Calculated properties

* AcOCl(100) (P4/nmm), 4.2 Å thick film: optPBE-vdW calculated direct band gap 4.319 eV
* In3GaPAs3(010) (Cm), 6.3 Å thick film: HSEsol calculated direct band gap 1.320 eV
* GaAl4P4As(100) (Imm2), 5.8 Å thick film: DFT-HSE06 calculated direct band gap 1.266 eV
* HfSnPtSe6 (R3): HISS calculated direct band gap 2.153 eV, hole effective mass (harmonic mean over directions) 0.519 m₀
* In3Al2PAs4 (Imm2): DFT-HSE06 calculated direct band gap 1.351 eV
* Cs2NbSeCl5 (I4mm), (100) surface, 14.6 Å film: DFT (LDA) calculated direct band gap 1.632 eV
* NaSrAs(110) (F-43m), 15.1 Å thick film: DFT-HSE06 calculated direct band gap 1.661 eV
* TlSbF6(100) (C2/m), 7.6 Å thick film: HSE12s calculated direct band gap 5.961 eV
* BaGaSnH (P3m1): HISS+SOC calculated direct band gap 0.927 eV
* Sb2S3 (P-1), sheet, 1 layer: HSE12s calculated direct band gap 3.257 eV, hole effective mass (harmonic mean over directions) 1.156 m₀; vs expt.: bulk Sb2S3 (Pnma): smallest direct gap 1.72 eV (single crystal, optical absorption)
* RbAlSbH(11-20) (R3m), 17.5 Å thick film: DFT-HSE06 calculated direct band gap 2.043 eV
* Li2BrI(010) (Cm), 6.5 Å thick film: DFT-r2SCAN calculated direct band gap 5.180 eV
* Bi2SeO6 (Ccce), (110) surface, 10.7 Å film: DFT-HSE06 calculated direct band gap 4.107 eV
* InClBr2 (C2): HSEsol calculated direct band gap 4.087 eV
* RaAg2SiSe4(001) (I222), 4.2 Å thick film: DFT-HSE06 calculated direct band gap 3.056 eV
* ScTlGeCl6 (P312): HSEsol calculated direct band gap 4.392 eV
* InSbTe3 (Pnma): HSE06+D3(BJ) calculated direct band gap 1.206 eV, hole effective mass (harmonic mean over directions) 0.408 m₀
* LiBiF4(001) (I41/a), 11.2 Å thick film: DFT (LDA) calculated direct band gap 4.269 eV
* InPO4 (I-4), (100) surface, 5.2 Å film: DFT-HSE06 calculated direct band gap 4.898 eV
* RuAsSe (P21/c), (100) surface, 11.2 Å film: HISS calculated direct band gap 1.020 eV
* Lu2ZrO5(001) (Cmcm), 16.1 Å thick film: mBEEF calculated direct band gap 3.690 eV
* HgSbAs(11-20) (R3m), 5.8 Å thick film: DFT-HSE06 (remark: doubtful) calculated direct band gap 0.409 eV
* Sn4GeS4Se6 (Cm): HISS calculated direct band gap 1.310 eV, hole effective mass (harmonic mean over directions) 0.463 m₀
* MgZn3O4, thin (100)-oriented layer, ~11 Å thick: HSE12 calculated direct band gap 3.802 eV
* CsHS(101) (I4/m), 6.0 Å thick film: DFT-r2SCAN calculated direct band gap 3.866 eV
* In3Ga2P2As3(010) (Cm), 8.2 Å thick film: HISS calculated direct band gap 2.131 eV
* CsAsF4 (C2), (100) surface, 19.0 Å film: HSEsol+SOC calculated direct band gap 6.283 eV
* BaAgInP2 (C2/m): BLYP (remark: doubtful: the gap is so narrow that the bands may be crossed or inverted) calculated direct band gap 0.245 eV
* CsNaTe (P4/nmm): DFT-HSE06 calculated direct band gap 2.889 eV
* Cs2GeF2Cl4 (I4/mmm): DFT-HSE06 calculated direct band gap 4.758 eV
* MgHg4STe4(100) (I-4m2), 4.5 Å thick film: N12-SX calculated direct band gap 1.550 eV
* Mg2Zn3Te5(100) (I-4m2), 6.6 Å thick film: HSE12 calculated direct band gap 2.858 eV